- wurtzite ZnO (P6<sub>3</sub>mc), substitutional Au impurity at the Zn site (Au<sub>Zn</sub>), charge -1, Au relaxed off the site, no free-carrier scattering, 1e20 defects/cm³: r2SCAN + T-matrix and Boltzmann transport (remark: this method missed its lab check on dopants that give free carriers; the defect's scattering is probably a little low) ⟨τ<sub>ph</sub>-def⁻¹⟩ at 1.5 THz (IFC perturbation only) 4.4 ns⁻¹, ⟨τ<sub>ph</sub>-def⁻¹⟩ at 2 THz (IFC perturbation only) 35 ns⁻¹, ⟨τ<sub>ph</sub>-def⁻¹⟩ at 3 THz (IFC perturbation only) 64 ns⁻¹, ⟨τ<sub>ph</sub>-def⁻¹⟩ at 4 THz (IFC perturbation only) 65 ns⁻¹
- gaseous RhCp(CO)(OH2)⁻, doublet, in loosely held pieces, anion of: aqua(carbonyl)(cyclopentadienyl)rhodium: ωB97X-D3(BJ) zero-point vibrational energy (ZPVE) 3.095 eV
- non-polar orthorhombic (Pbcn) HfO2 with Sc on 6.25% of the cation sites, compensating vacancies on 1.56% of the O sites and uncompensated vacancies on 3.12% of the O sites, stress-free, one quasi-random Hf30Sc2O61 cell: r²SCAN (remark: not checked against measurements) energy relative to the polar orthorhombic Pca2_1 phase 56.0 meV per formula unit
- MgO (Fm-3m), B on Mg's site next to interstitial H, in its lowest form at each charge: r²SCAN (remark: not checked against measurements) (0/2+) CTL above the VBM 2.47 eV, pressure derivative of the (+2/0) level position above the valence-band maximum -8 meV/GPa, pressure coefficient of the (+2/0) transition level relative to the conduction band, as depth below the CBM 69 meV/GPa
- SiH<sub>3</sub> on the Si-terminated (111) surface of NiSi<sub>2</sub>: RPBE//rev-vdW-DF2 (remark: the same calculation in rev-vdW-DF2 missed its lab check) formation energy w.r.t. SiH<sub>4</sub>(g) + H<sub>2</sub>(g) -0.29 eV
- Al (Fm-3m), W_Al at the (111) intrinsic stacking fault: r2SCAN (VASP) (remark: a relaxation didn't converge) defect relaxation volume away from the fault, in the bulk-like region -3.1 Å³
- a shorted capacitor of polar (Pca21) Hf0.5Zr0.5O2 (001) between Ti-ended TiN(111) electrodes, 8 cation planes thick, ordered alloy, rock-salt TiN strained to fit the film, abrupt single-domain model, polarization counted from cubic fluorite, with 1/2 N added for each outermost cation at its top interface, at the top electrode: PBEsol on r2SCAN+rVV10 geometries (remark: the same calculation in r2SCAN+rVV10 missed its lab check; a band edge is near the Fermi level in r2SCAN+rVV10, so carriers may spill into the film; includes any change in the interface's bonding) electron barrier change ΔΦ<sub>n</sub> upon polarization switching (away from the electrode minus toward it) 0.68 eV
- gaseous Re(NH2), name: amidorhenium: r2SCAN-D4//ωB97X-D3(BJ) (remark: not checked against measurements; a structure keeps a stray imaginary mode) adiabatic electron affinity (AEA) 0.70 eV